{"compound": "the gas-phase dissociative electron attachment e⁻ + Te(SiMe3)2 → Te(SiMe3)⁻ + SiMe3", "method": "CCSD(T)//ωB97X-D3(BJ)", "remark": "not checked against measurements", "E_th (thermochemical, 0 K) [eV]": 0.72}
{"compound": "the gas-phase dissociative electron attachment e⁻ + ScI → Sc + I⁻", "method": "CCSD(T)//ωB97X-D3(BJ)", "remark": "not checked against measurements; a ground state's spin is unsure", "E_th (thermochemical, 0 K) [eV]": -0.08}
{"compound": "loss of Cl⁻ from SiHCl2Br on gas-phase electron attachment to leave neutral SiHClBr", "method": "r²SCAN-D4//ωB97X-D3(BJ)", "remark": "not checked against measurements", "E_th (thermochemical, 0 K) [eV]": 0.97}
{"compound": "gas-phase ion-pair formation e⁻ + Hf(MeCp)2Me → Hf(MeCp)Me⁺ + MeCp⁻ + e⁻", "method": "PBE0-D3(BJ)//ωB97X-D3(BJ)", "remark": "not checked against measurements", "E_th (thermochemical, 0 K) [eV]": 8.90}
{"compound": "gas-phase ion-pair formation e⁻ + InMe(SH) → In(SH)⁺ + CH3⁻ + e⁻", "method": "PBE0-D3(BJ)//ωB97X-D3(BJ)", "remark": "not checked against measurements", "E_th (thermochemical, 0 K) [eV]": 9.38}
{"compound": "gas-phase ion-pair formation e⁻ + SnH(OMe) → SnH⁺ + OCH3⁻ + e⁻", "method": "CCSD(T)//ωB97X-D3(BJ)", "remark": "not checked against measurements", "E_th (thermochemical, 0 K) [eV]": 9.10}
{"compound": "gas-phase dissociative ionization e⁻ + nBu → CH3CH2CH2CH⁺ (rearranged) + H + 2 e⁻", "system": "parent molecule: butyl radical", "method": "CCSD(T)//ωB97X-D3(BJ)", "remark": "not checked against measurements", "E_th (thermochemical, 0 K) [eV]": 10.94}
{"compound": "ion-pair production in the gas phase (e + GeCl2(C2H4) → GeCl(C2H4)⁺ + Cl⁻ + e)", "method": "ωB97M-V//ωB97X-D3(BJ)", "remark": "not checked against measurements", "E_th (thermochemical, 0 K) [eV]": 7.10}
{"compound": "gas-phase dissociative electron attachment e⁻ + ZrCp2Cl → ZrCp2⁻ + Cl", "method": "B2GP-PLYP-D3(BJ)//ωB97X-D3(BJ)", "remark": "not checked against measurements", "E_th (thermochemical, 0 K) [eV]": 4.96}
{"compound": "the gas-phase dissociative ionization e⁻ + Hf(MeCp)(NMe2)2 → Hf(MeCp)(NMe2)⁺ (rearranged) + NMe2 + 2 e⁻", "method": "B2GP-PLYP-D3(BJ)//ωB97X-D3(BJ)", "remark": "not checked against measurements", "E_th (thermochemical, 0 K) [eV]": 9.36}
{"compound": "gas-phase ion-pair formation e⁻ + CF3CHFCHF2 → CHF2CHF⁻ (as loosely held pieces) + CF3⁺ + e⁻", "system": "parent molecule: 1,1,1,2,3,3-hexafluoropropane", "method": "B2GP-PLYP-D3(BJ)//ωB97X-D3(BJ)", "remark": "not checked against measurements", "E_th (thermochemical, 0 K) [eV]": 11.09}
{"compound": "gas-phase dissociative electron attachment e⁻ + In(CH2tBu)Cl2 → In(CH2tBu)Cl + Cl⁻", "method": "r²SCAN-D4//ωB97X-D3(BJ)", "remark": "not checked against measurements", "E_th (thermochemical, 0 K) [eV]": 0.31}
{"compound": "dissociative ionization of gaseous PH(CF3) by electron impact to give PH + CF3⁺ + 2 e⁻", "method": "r²SCAN-D4//ωB97X-D3(BJ)", "remark": "not checked against measurements", "E_th (thermochemical, 0 K) [eV]": 11.82}
{"compound": "the gas-phase dissociative electron attachment e⁻ + MgHCl → MgH + Cl⁻", "method": "PBE0-D3(BJ)//ωB97X-D3(BJ)", "remark": "not checked against measurements", "E_th (thermochemical, 0 K) [eV]": 1.22}
{"compound": "the gas-phase ion-pair formation e⁻ + WCl(NH2) → WCl⁺ + NH2⁻ + e⁻", "method": "PBE0-D3(BJ)//ωB97X-D3(BJ)", "remark": "not checked against measurements; a ground state's spin is unsure", "E_th (thermochemical, 0 K) [eV]": 11.55}
{"compound": "the gas-phase dissociative electron attachment e⁻ + Nb(OH)3 → Nb(OH)2 + OH⁻", "method": "CCSD(T)//ωB97X-D3(BJ)", "remark": "not checked against measurements; a ground state's spin is unsure", "E_th (thermochemical, 0 K) [eV]": 2.81}